Simulation summary

* Hf1 O2 (Pca2₁, no. 29), substitutional indium impurity at the hafnium site (InHf), charge -2, spin 1/2, about C1 symmetry, nucleus: O with 2 Hf at 2.03 Å and 1 In at 2.15 Å, 2.15 Å from the atom with the most spin: HSE (remark: this charge is never the stable one; the electron may be partly the host's own) isotropic ¹⁷O hyperfine constant A_iso -110 MHz, anisotropic ¹⁷O hyperfine coupling constant b (A∥ = a + 2b) -8.63 MHz, eQV_zz/h at the ¹⁷O nucleus 1.78 MHz, asymmetry parameter of the electric-field-gradient (EFG) tensor 0.61, Voronoi spin population of the atom 0.070 electrons, N_s↑ − N_s↓ in the atom's PAW sphere 0.012 electrons
* amorphous Ga-Zn oxide (Ga:Zn = 1:1), O atom (bonded to 1 Ga and 2 Zn; 3.73 Å from the defect) at an O vacancy (charge 0; the missing O was bonded to 1 Ga and 3 Zn; nearest metals Zn at 1.5 Å, Zn at 1.6 Å, Zn at 1.9 Å, Ga at 1.9 Å and Zn at 3.7 Å): HSE06 on r2SCAN geometries (remark: such values missed their lab check; a learned potential made the glass) C_Q (e²qQ/h) of ¹⁷O 6.05 MHz
* Ta2N (P-3m1), free-standing 1.78 nm thick (10-10) film, 20 atomic layers, both faces Ta-terminated and cut 0.89 Å above the next Ta layer: r²SCAN (remark: magnetic here, unlike the bulk, perhaps spuriously) relaxed d_1,2 (top layer = 1) 0.788 angstrom, relaxed d_2,3 (top layer = 1) 0.858 angstrom, relaxed d_3,4 (top layer = 1) 0.900 angstrom
* adsorbed Al(C₂H₅)₂I on θ-CuAl₂(101) with mixed Al/Cu termination: r2SCAN+rVV10//rev-vdW-DF2 (remark: the same calculation in rev-vdW-DF2 missed its lab check on binding energies; a bond is so stretched that an adsorbate may be little more than its pieces) ΔG_ads (harmonic approximation, 200 °C, 10 Pa) -0.65 eV, ΔG_ads (harmonic approximation, 300 °C, 10 Pa) -0.40 eV, ΔG_ads (harmonic approximation, 400 °C, 10 Pa) -0.14 eV
* alpha-quartz SiO₂, sulfur–sodium complex (S_O–Naᵢ), charge 0, spin 1/2, about C1 symmetry, nucleus: Si with 4 O at 1.59 to 1.62 Å, 3.14 Å from the atom with the most spin: PBEsol on HSE06 geometries Voronoi spin population of the atom 0.014 electrons
* aqueous oxidation of the Si-Ge bond of Si(OH)2-Ge on an edge of a ten-atom cage cut from silicon and capped with H, as on a (100) face, with Si elsewhere (a cluster model of SiGe) by HO2⁻, stepwise oxidative pathway, 1 M etchant, 3 added explicit waters: LC-ωPBE-D3(BJ)/SMD//B3LYP-D4 (remark: this method missed its lab check; the change with temperature is unreliable; ωB97M-V's barriers for Ge and SiGe are far above those from measured etch rates) per-bond log10 TST rate (rate in s⁻¹) for 1 M etchant at T = 80 °C 4.6
* lattice diffusion of Si in fcc Rh: GGA-PBEsol (remark: the same calculation in r2SCAN missed its lab check) activation energy for diffusion (including any defect formation energy) 3.24 eV
* the aqueous reaction H3PO4 + Ga(OH)2(NHGaCl2(H2O))(H2O) → P(O)(OH)2(OGaCl2(H2O)) + Ga(OH)2(NH2)(H2O), undissociated molecules at 1 mol/L in pure water, no explicit solvent: DLPNO-CCSD(T)/CBS//B3LYP-D4 plus ωB97M-V/SMD solvation (remark: checked against only a few measurements) ΔG at 25 °C -31.5 kJ/mol
* zinc-blende InP, phosphorus–vacancy complex (PIn–VIn), charge 0, spin 1/2, about Cs symmetry, nucleus: P with 3 In at 2.51 to 2.53 Å, 3.92 Å from the atom with the most spin, mean of 2 alike: HSE (remark: a lower, rearranged state exists; the isotropic part lacks core polarization) ³¹P A-tensor principal component of least magnitude 71.4 MHz, ³¹P principal hyperfine coupling constant (intermediate in magnitude) 72.2 MHz, largest-magnitude principal value of the ³¹P hyperfine tensor 90.6 MHz
* single Cr adatom on suspended single-layer 1H-MoS₂ containing one S vacancy in its upper face, at 4% biaxial tension: RPBE on r2SCAN+rVV10 geometries (remark: not checked against measurements; the top is a crossing of two electronic states; assumes that the spin changes freely) ΔE‡ for downward passage through the sheet, relative to the landing site on the upper face 2.62 eV, activation energy for passing through the sheet from below, starting from the landing site 1.69 eV
* subsurface interstitial N under the Al/Rh-terminated RhAl(110) surface, the most weakly bound atom of an adsorbed layer of 5.3 N atoms/nm² (4 per cell), with the others left on the surface, most stable site 2.15 to 4.3 Å deep: rev-vdW-DF2 wavenumber ν̃ of the lowest of three localised nitrogen vibrations in a static lattice 383 1/cm, wavenumber ν̃ of the second highest of three localised nitrogen vibrations in a static lattice 451 1/cm, highest of the three vibrational frequencies of N (host atoms fixed) 774 1/cm
* amorphous indium-zinc oxide (1:2 In:Zn), O atom (bonded to 1 In and 4 Zn; 2.67 Å from the defect) at an O vacancy holding one H (charge +1; as H on metal; the missing O was bonded to 3 Zn; nearest metals Zn at 1.7 Å, Zn at 1.8 Å, Zn at 2.7 Å, Zn at 2.9 Å and Zn at 3.2 Å): HSE06 on r2SCAN geometries (remark: such values missed their lab check; a learned potential made the glass) C_Q (e²qQ/h) of ¹⁷O -1.60 MHz